DFT results

crystal & symmetry & method & average net Bader charge per Pt atom [e] & average net Bader charge per Te atom [e] & average net Bader charge per S atom [e] \\
\hline
PtTeS & C2/m, #12 & r2SCAN+rVV10 & -0.01 & 0.42 & -0.41 \\